DFT results

HfO<sub>2</sub> in the tetragonal P42/nmc phase with 6.25% lanthanum and 6.25% vanadium substitution on the cation sublattice, relaxed lattice parameters and positions (zero stress), one Hf<sub>28</sub>La<sub>2</sub>V<sub>2</sub>O<sub>64</sub> SQS, no configurational averaging / HSE06 (remark: not checked against measurements; the tetragonal cell is distorted, and is tetragonal only on average) / calculated band gap (counting any defect levels) 4.11 eV
perovskite CaTiO3 with 2 Nd for Ca and 2 Al for Ti in 8 formula units, one quasi-random cell, stress-free, space group Pm / DD-PBE0 on r2SCAN+rVV10 geometries (remark: not checked against measurements; 4f levels left out) / calculated band gap 3.82 eV
O-deficient, Sc-doped monoclinic Hf<sub>0.75</sub>Zr<sub>0.25</sub>O<sub>2</sub> (P21/c), 12.5% of cation sites holding Sc and 3.12% of O sites empty for charge neutrality, relaxed lattice parameters and positions (zero stress), one Hf<sub>21</sub>Zr<sub>7</sub>Sc<sub>4</sub>O<sub>62</sub> SQS, no configurational averaging / HSE06 (remark: not checked against measurements) / calculated band gap (counting any defect levels) 5.14 eV
α-In<sub>2</sub>Se<sub>3</sub>-structured AlInSeTe<sub>2</sub> monolayer ordered Te-Al-Se-In-Te from its bottom face, relaxation started from the polar configuration with the tetrahedral metal site below the octahedral one / HSE06 on r2SCAN+rVV10 geometries (remark: not checked against measurements) / calculated band gap 1.37 eV
nitrogen-doped polar orthorhombic HfO<sub>2</sub> (space group Pca2_1), N on 3.12% of anion sites, compensating V_O on 1.56% of O sites, (001)-oriented film under 0% in-plane biaxial strain, Hf<sub>32</sub>O<sub>61</sub>N<sub>2</sub> cell, homogeneous switching through the tetragonal structure / HSE06 on r2SCAN+rVV10 geometries / calculated band gap (at the transition state) 5.07 eV
P21/c monoclinic phase of HfO<sub>2</sub> with C dopants at 3.12% of anion sites and charge-neutralizing O vacancies at 3.12% of sites, fully relaxed Hf<sub>32</sub>C<sub>2</sub>O<sub>60</sub> supercell / r2SCAN (remark: not checked against measurements) / calculated band gap (counting any defect levels) 2.87 eV
bilayer of GaSe-type Ga2SSe (Se-Ga-Ga-S from the bottom) on ZrS2 in AbC AccA stacking, stacking sequence read from the bottom up, capital letters denote anions, lattice-matched by strain / HSE06 on r2SCAN+rVV10 geometries (remark: not checked against measurements) / calculated band gap 1.26 eV
PbTiO<sub>3</sub> perovskite, (111) film, 0% epitaxial strain, Cm phase / DD-PBE0 on r2SCAN+rVV10 geometries (remark: not checked against measurements) / calculated band gap 2.74 eV
W-substituted SrHfO<sub>3</sub> perovskite (1 W replacing Hf, 1 Sr vacancy, 8-f.u. cell), most stable of the configurations tested, unstressed, P1 space group / DD-PBE0 on r2SCAN+rVV10 geometries (remark: not checked against measurements) / calculated band gap 4.38 eV
monolayer PtSSe on monolayer SnS<sub>2</sub>, S-Pt-Se from the bottom, in AbC AbC stacking, stacking sequence read from the bottom up, capital letters denote anions, lattice-matched by strain / HSE06 on r2SCAN+rVV10 geometries (remark: not checked against measurements) / calculated band gap 1.69 eV
Na-B co-doped wurtzite ZnO with 4.17% Na and 4.17% B on the cation sites, zero stress, one Zn<sub>44</sub>Na<sub>2</sub>B<sub>2</sub>O<sub>48</sub> SQS supercell, coherent switching path through the planar layered-hexagonal structure / HSE06 on r2SCAN+rVV10 geometries / calculated band gap (at the transition state) 2.67 eV
Pca2₁ Hf<sub>0.25</sub>Zr<sub>0.75</sub>O<sub>2</sub> with 6.25% Ca on cation sites, compensated by vacancies on 3.12% of O sites, relaxed lattice parameters and positions (zero stress), one Zr<sub>23</sub>Hf<sub>7</sub>Ca<sub>2</sub>O<sub>62</sub> SQS, no configurational averaging / LDA (remark: not checked against measurements) / calculated band gap (counting any defect levels) 3.49 eV
zb-Al<sub>0.67</sub>Sc<sub>0.33</sub>N:Ca,Ti with Ca on 8.33% and Ti on 8.33% of cation sites, relaxed lattice parameters and positions (zero stress), one Al<sub>24</sub>Sc<sub>16</sub>Ti<sub>4</sub>Ca<sub>4</sub>N<sub>48</sub> SQS, no configurational averaging / LDA (remark: the same calculation in HSE06 missed its lab check) / calculated band gap (counting any defect levels) 1.83 eV
Hf<sub>0.5</sub>Zr<sub>0.5</sub>O<sub>2</sub> in the tetragonal P42/nmc phase with 3.12% strontium and 6.25% tantalum substitution on the cation sublattice, relaxed lattice parameters and positions (zero stress), one Zr<sub>15</sub>Hf<sub>14</sub>Ta<sub>2</sub>SrO<sub>64</sub> SQS, no configurational averaging / HSE06 (remark: not checked against measurements; the tetragonal cell is distorted, and is tetragonal only on average) / calculated band gap (counting any defect levels) 5.37 eV
rock salt Zn0.67Mg0.33O with Se on 4.17% of the anion sites, relaxed lattice parameters and positions (zero stress), one Zn<sub>32</sub>Mg<sub>16</sub>O<sub>46</sub>Se<sub>2</sub> SQS, no configurational averaging / r2SCAN+rVV10 (remark: the same calculation in HSE06 missed its lab check) / calculated band gap (counting any defect levels) 2.04 eV
Pca2₁ HfO<sub>2</sub> with Mg on 6.25% and Ta on 12.5% of the cation sites, stress-free, one Hf<sub>26</sub>Ta<sub>4</sub>Mg<sub>2</sub>O<sub>64</sub> SQS, most favourable unconstrained ferroelectric reversal path identified in a cell of 32 f.u. / HSE06 on r2SCAN+rVV10 geometries (remark: the saddle is unconfirmed) / calculated band gap (at the transition state) 5.63 eV